| Formula | Case | Theory | Remark | E_seg,min (from a substitutional site in bulk NiSi, negative if bound) [eV] |
|---|---|---|---|---|
| S substituting for Si at the (110) twin boundary in MnP-type NiSi | one solute atom per 0.68 nm² | r2SCAN meta-GGA | not checked against measurements | -0.30 |